{"compound": "hexagonal BaIrGa2", "space_group": "P63/mmc, No. 194", "method": "HSE06", "density of states within about 0.4 eV of the Fermi level [states/eV per atom]": 0.518}
{"compound": "Zr2TiNb3N6", "space_group": "P3m1", "system": "neutral N vacancy (site 1 of 6), 48-atom cell", "method": "r²SCAN+SOC", "density of states within about 0.4 eV of the Fermi level [states/eV per atom]": 0.364}
{"compound": "monoclinic Hf5C4N", "space_group": "C2/m, No. 12", "method": "r²SCAN+D3(BJ)-ATM", "density of states within about 0.4 eV of the Fermi level [states/eV per atom]": 0.145}
{"compound": "trigonal TiTa4NbC6", "space_group": "P3m1, No. 156", "system": "neutral tantalum-on-niobium antisite defect, 48-atom cell", "method": "r²SCAN", "density of states within about 0.4 eV of the Fermi level [states/eV per atom]": 0.310}
{"compound": "tetragonal Ba2Sr2Pd", "space_group": "P4/mmm, No. 123", "method": "r²SCAN+SOC", "density of states within about 0.4 eV of the Fermi level [states/eV per atom]": 0.781}
{"compound": "LaSc2Ga2", "space_group": "I4/mmm", "system": "neutral Ga-on-La antisite, 25-atom cell", "method": "BEEF-vdW", "density of states within about 0.4 eV of the Fermi level [states/eV per atom]": 1.141}
{"compound": "monoclinic YAg7Al5", "space_group": "C2, No. 5", "system": "neutral silver-on-aluminum antisite defect (site 3 of 3), 26-atom cell", "method": "LDA", "density of states within about 0.4 eV of the Fermi level [states/eV per atom]": 0.329}
{"compound": "tetragonal TaVPt14", "space_group": "P4/mmm, No. 123", "system": "neutral missing platinum atom (site 1 of 5), 32-atom cell", "method": "r²SCAN", "density of states within about 0.4 eV of the Fermi level [states/eV per atom]": 0.958}
{"compound": "monoclinic Co2Pt5Ni5", "space_group": "C2/m, No. 12", "method": "r²SCAN", "density of states within about 0.4 eV of the Fermi level [states/eV per atom]": 0.956, "spin polarisation near the Fermi level [%]": -62.78, "largest spin moment on one atom [μB]": 2.156}
{"compound": "Th3P4-type La3Se4", "system": "zirconium on the lanthanum site, 1 in 12", "method": "optB88-vdW", "density of states within about 0.4 eV of the Fermi level [states/eV per atom]": 0.641}
{"compound": "monoclinic La3Ru2Zn9", "space_group": "C2/m, No. 12", "system": "strontium on the lanthanum site (17-fold site), 1 in 6", "method": "HSE06", "density of states within about 0.4 eV of the Fermi level [states/eV per atom]": 0.513}
{"compound": "tetragonal CaTiIr2Ge", "space_group": "I-4m2, No. 119", "system": "neutral missing iridium atom, 25-atom cell", "method": "r²SCAN", "density of states within about 0.4 eV of the Fermi level [states/eV per atom]": 0.672}
{"compound": "monoclinic Cu11Ga3", "space_group": "Pm, No. 6", "system": "silicon on the gallium site (site 1 of 2), 1 in 6", "method": "r²SCAN+D3(BJ)", "density of states within about 0.4 eV of the Fermi level [states/eV per atom]": 0.277}
{"compound": "rhombohedral NiCu2Al2", "space_group": "R3m, No. 160", "system": "neutral copper-on-aluminum antisite defect (next to 6 Al and 6 Cu), 35-atom cell", "method": "HSE06", "density of states within about 0.4 eV of the Fermi level [states/eV per atom]": 0.314}
{"compound": "TaTcIrAl", "space_group": "F-43m", "system": "Nb substituting for Ta, 12.5% Nb", "method": "optB88-vdW", "density of states within about 0.4 eV of the Fermi level [states/eV per atom]": 0.092}
{"compound": "monoclinic ordered Sn0.4Si0.1Ge0.5", "space_group": "Cm, No. 8", "method": "PBEsol", "density of states within about 0.4 eV of the Fermi level [states/eV per atom]": 0.102}